DFT results

Crystal  Space group  Case  Method  Remark  Calculated band gap [eV]
PdAuNiSn$_{2}$  #156  (11$\bar{2}$0) surface plane, film thickness 6.6 Å  PBEsol  -  0.00
HfTi5Si4  P4/m  -  r²SCAN  -  0.00
Ta$_{3}$S$_{4}$  #176  (0001) surface plane, film thickness 8.3 Å  N12  -  0.00
BaCa$_{3}$O$_{4}$  #221  -  HSE06  -  3.83
Sr2MnReSi2  P-4m2  -  PBEsol  -  0.00
BaMgAu2  R-3m  (11-20) surface, 14.1 Å film  HSE06  -  0.00
Ga2Al3Sb5  I-4m2  -  HSE06  -  1.47
Co$_{2}$AgCu  #139  -  LDA  -  0.00
ReSTe  #2  2D form, 3L  HSE06+D3  -  1.54
LaPtAlSi$_{2}$  #107  (100) surface plane, film thickness 13.0 Å  HISS  -  0.00
CsVMo$_{2}$O$_{8}$  #164  (10$\bar{1}$0) surface plane, film thickness 14.7 Å  PBEsol  doubtful: the gap is so narrow that the bands may be crossed or inverted  0.03
Ir$_{3}$Rh  -  thin (111)-oriented layer, about 9 Å thick, with iron in place of the outermost rhodium  HSE06  -  0.00